## As in Si(001) at −1.2% strain under Al at Δμ = −0.425 eV
r2SCAN meta-GGA results
surface energy: 1.41 J/m²
clearing potential: -0.506 eV
distance to a phase boundary: 0.081 eV
segregation energy: -1.41 eV

## Sb-doped Ge(001) with −3.9% applied strain in H ambient (Δμ_H = −0.22 eV)
Our DFT code (LDA) results
surface energy: 0.589 J/m²
clearing potential: -0.653 eV
distance to a phase boundary: 0.14 eV
segregation energy: -1.31 eV

## Ge-doped Si(001) with −3% applied strain in Br ambient (Δμ_Br = −0.6 eV)
VASP (PBE) results
surface energy: 0.978 J/m²
clearing potential: -0.872 eV
mean surface stress: -0.171 N/m
distance to a phase boundary: 0.21 eV
segregation energy: -0.0456 eV

## trigonal C1 F2 Y2 in P-3m1, No. 164
r2SCAN, for its lowest face results
surface energy: 0.36 J/m²
ionisation energy of the face: 4.05 eV